{"formula": "orthorhombic ordered BaGe₀.₅Si₀.₅", "sg": "Amm2", "xc": "r²SCAN+rVV10", "magnetic moment [μB per atom]": 0.00}
{"formula": "rhombohedral LiNbCl₆", "sg": "R3̄", "xc": "r²SCAN+D4", "magnetic moment [μB per atom]": 0.00}
{"formula": "tetragonal Li₂BeSiS₄", "sg": "I4̄", "xc": "HSE06", "calculated VBM–CBM gap [eV]": 4.24}
{"formula": "orthorhombic Nb₃B₄", "sg": "Immm", "xc": "r²SCAN, for the best-conducting or the mean polarisation", "energy of the lowest-lying plasmon mode for the most conducting or the mean polarization [eV]": 22.99}